Computed values

r2SCAN+rVV10 run on α-cristobalite SiO2(101) with 4.9 single silanols per nm², band of the Si-O stretch of OH bonded to Si and Zn (one mode per cell) at the reacting site before the step Zn-O-H* + HfCl4 → Zn-O-HfCl3* + HCl (earlier: ZnMe2 binds at O-H and loses Me as CH4, then H2O replaces the grafted group's Me with OH, releasing CH4), 1.6 nm² cell (remark: such values missed their lab check in r2SCAN+rVV10) finished: harmonic normal-mode frequency = 864 1/cm, harmonic frequency with H replaced by D = 860 1/cm